amorphous In-Zn oxide (In:Zn = 1:1), 11 O atoms (those within 4 Å of the defect) at interstitial H (charge -1; as H on metal; nearest metals Zn at 1.6 Å, In at 2.0 Å, In at 2.7 Å, Zn at 2.7 Å and Zn at 2.8 Å) / DFT-r2SCAN (remark: not checked against measurements; a learned potential made the glass; usually not the lowest form at this charge; includes a lasting rearrangement of the glass; without the cell's charged background, about 0.2 eV higher per unit of positive charge) / mean initial-state chemical shift in O 1s binding energy with respect to the same sites in the defect-free host: 0.10 eV
a-GaZnO (Ga:Zn = 5:1), 12 O atoms (those within 4 Å of the defect) at an O vacancy holding one H (charge +1; as H on metal; the missing O was bonded to 3 Ga and 1 Zn; nearest metals Ga at 1.7 Å, Ga at 2.1 Å, Ga at 2.3 Å, Zn at 2.8 Å and Ga at 3.5 Å) / DFT-r2SCAN (remark: not checked against measurements; a learned potential made the glass; without the cell's charged background, about 0.2 eV higher per unit of positive charge) / mean initial-state chemical shift in O 1s binding energy with respect to the same sites in the defect-free host: 0.33 eV
amorphous In-Zn oxide (In:Zn = 1:5), 13 O atoms (those within 4 Å of the defect) at an O vacancy (charge +2; the missing O was bonded to 2 In and 2 Zn; nearest metals Zn at 2.3 Å, Zn at 2.4 Å, In at 2.4 Å, In at 2.7 Å and Zn at 2.9 Å) / DFT-r2SCAN (remark: not checked against measurements; a learned potential made the glass; without the cell's charged background, about 0.2 eV higher per unit of positive charge) / mean initial-state chemical shift in O 1s binding energy with respect to the same sites in the defect-free host: 0.30 eV
amorphous In-Ga-Zn oxide (In:Ga:Zn = 2:1:2), 12 O atoms (those within 4 Å of the defect) at interstitial H (charge -1; as H on metal; nearest metals Zn at 1.7 Å, Ga at 2.0 Å, Zn at 2.0 Å, Ga at 3.1 Å and Zn at 3.2 Å) / DFT-r2SCAN (remark: not checked against measurements; a learned potential made the glass; usually not the lowest form at this charge; without the cell's charged background, about 0.2 eV higher per unit of positive charge) / mean initial-state chemical shift in O 1s binding energy with respect to the same sites in the defect-free host: -0.11 eV
amorphous oxide with a metal composition of In:Ga:Zn = 2:3:1, 102 O atoms, pristine structure from quench run 5 / DFT-r2SCAN (remark: not checked against measurements; a learned potential made the glass) / initial-state contribution to the oxygen 1s binding-energy shift, averaged over the 8 sites bonded to 2 gallium and 1 zinc atoms and referenced to the average of all oxygen sites: 0.27 eV / mean initial-state O 1s BE shift of the 9 atoms with 3 Ga nearest neighbors (vs. the overall O mean): 0.26 eV / initial-state contribution to the oxygen 1s binding-energy shift, averaged over the 10 sites bonded to 2 indium and 1 gallium atoms and referenced to the average of all oxygen sites: -0.17 eV / initial-state contribution to the oxygen 1s binding-energy shift, averaged over the 5 sites bonded to 2 indium and 2 gallium atoms and referenced to the average of all oxygen sites: 0.10 eV / mean initial-state ΔEB(O 1s) of the 6 atoms bonded to 2 In, 1 Ga and 1 Zn (vs. mean of all O): -0.10 eV / mean initial-state O 1s BE shift of the 3 atoms with 3 In nearest neighbors (vs. the overall O mean): -0.45 eV
a-InGaO (In:Ga = 1:5), 108 O atoms, pristine structure from quench run 3 / DFT-r2SCAN (remark: not checked against measurements; a learned potential made the glass) / mean initial-state O 1s BE shift of the 3 atoms with 2 Ga nearest neighbors (vs. the overall O mean): -0.97 eV / mean initial-state O 1s BE shift of the 53 atoms with 3 Ga nearest neighbors (vs. the overall O mean): 0.15 eV / initial-state contribution to the oxygen 1s binding-energy shift, averaged over the 6 sites bonded to 2 indium and 1 gallium atoms and referenced to the average of all oxygen sites: -0.27 eV / initial-state contribution to the oxygen 1s binding-energy shift, averaged over the 3 sites bonded to 2 indium and 2 gallium atoms and referenced to the average of all oxygen sites: 0.10 eV / initial-state contribution to the oxygen 1s binding-energy shift, averaged over the 37 sites bonded to 1 indium and 2 gallium atoms and referenced to the average of all oxygen sites: -0.09 eV
amorphous Ga-Zn oxide (Ga:Zn = 1:5), 11 O atoms (those within 4 Å of the defect) at an O vacancy holding one H (charge +1; as H on metal; the missing O was bonded to 4 Zn; nearest metals Zn at 1.8 Å, Zn at 1.9 Å, Zn at 2.6 Å, Zn at 2.7 Å and Zn at 3.1 Å) / DFT-r2SCAN (remark: not checked against measurements; a learned potential made the glass; without the cell's charged background, about 0.2 eV higher per unit of positive charge) / mean initial-state chemical shift in O 1s binding energy with respect to the same sites in the defect-free host: 0.00 eV
amorphous oxide with a metal composition of In:Ga:Zn = 1:1:2, 12 non-hydroxyl O atoms (those within 4 Å of the defect) at interstitial H (charge -1; as a hydroxyl; nearest metals Zn at 2.5 Å, Zn at 2.5 Å, Zn at 2.7 Å, Ga at 2.8 Å and In at 3.1 Å) / DFT-r2SCAN (remark: not checked against measurements; a learned potential made the glass; it may ionize in a larger cell; metals trap two of the electrons, and in HSE06 such forms are almost never as stable as charge +1; includes a lasting rearrangement of the glass; without the cell's charged background, about 0.2 eV higher per unit of positive charge) / mean initial-state chemical shift in O 1s binding energy with respect to the same sites in the defect-free host: -0.19 eV
a-GaZnO (Ga:Zn = 2:1), 12 non-hydroxyl O atoms (those within 4 Å of the defect) at interstitial H (charge -1; as a hydroxyl; nearest metals Ga at 2.5 Å, Ga at 2.5 Å, Ga at 2.6 Å, Ga at 3.0 Å and Ga at 3.1 Å) / DFT-r2SCAN (remark: not checked against measurements; a learned potential made the glass; metals trap two of the electrons; includes a lasting rearrangement of the glass; without the cell's charged background, about 0.2 eV higher per unit of positive charge) / mean initial-state chemical shift in O 1s binding energy with respect to the same sites in the defect-free host: -0.18 eV
a-GaZnO (Ga:Zn = 1:1), 11 O atoms (those within 4 Å of the defect) at an O vacancy holding one H (charge -1; as H on metal; the missing O was bonded to 2 Ga and 2 Zn; nearest metals Ga at 1.7 Å, Zn at 2.1 Å, Ga at 2.3 Å, Zn at 2.4 Å and Zn at 2.8 Å) / DFT-r2SCAN (remark: not checked against measurements; a learned potential made the glass; it may ionize in a larger cell; metals trap two of the electrons; without the cell's charged background, about 0.2 eV higher per unit of positive charge) / mean initial-state chemical shift in O 1s binding energy with respect to the same sites in the defect-free host: -0.09 eV
amorphous oxide with a metal composition of In:Ga:Zn = 3:1:1, 11 O atoms (those within 4 Å of the defect) at an O vacancy (charge +2; the missing O was bonded to 3 In; nearest metals In at 2.4 Å, In at 2.5 Å, In at 3.0 Å, Zn at 3.1 Å and In at 3.2 Å) / DFT-r2SCAN (remark: not checked against measurements; a learned potential made the glass; without the cell's charged background, about 0.2 eV higher per unit of positive charge) / mean initial-state chemical shift in O 1s binding energy with respect to the same sites in the defect-free host: 0.16 eV
amorphous oxide with a metal composition of In:Ga:Zn = 3:2:1, 14 O atoms (those within 4 Å of the defect) at an O vacancy (charge 0; the missing O was bonded to 3 In; nearest metals In at 1.9 Å, In at 1.9 Å, In at 2.5 Å, In at 3.0 Å and Ga at 3.4 Å) / DFT-r2SCAN (remark: not checked against measurements; a learned potential made the glass) / mean initial-state chemical shift in O 1s binding energy with respect to the same sites in the defect-free host: 0.06 eV
a-InGaO (In:Ga = 2:1), 11 O atoms (those within 4 Å of the defect) at an O vacancy holding one H (charge -1; as H on metal; the missing O was bonded to 2 In and 1 Ga; nearest metals In at 1.9 Å, In at 2.0 Å, Ga at 2.8 Å, In at 3.4 Å and In at 3.4 Å) / DFT-r2SCAN (remark: not checked against measurements; a learned potential made the glass; it may ionize in a larger cell; metals trap two of the electrons, and in HSE06 such forms are almost never as stable as charge +1; includes a lasting rearrangement of the glass; without the cell's charged background, about 0.2 eV higher per unit of positive charge) / mean initial-state chemical shift in O 1s binding energy with respect to the same sites in the defect-free host: -0.28 eV
amorphous oxide with a metal composition of In:Ga:Zn = 4:2:3, 15 O atoms (those within 4 Å of the defect) at an O vacancy holding one H (charge -1; as H on metal; the missing O was bonded to 3 In and 1 Zn; nearest metals In at 2.0 Å, In at 2.0 Å, Zn at 2.3 Å, In at 2.7 Å and Zn at 3.2 Å) / DFT-r2SCAN (remark: not checked against measurements; a learned potential made the glass; it may ionize in a larger cell; metals trap two of the electrons, and in HSE06 such forms are almost never as stable as charge +1; without the cell's charged background, about 0.2 eV higher per unit of positive charge) / mean initial-state chemical shift in O 1s binding energy with respect to the same sites in the defect-free host: -0.12 eV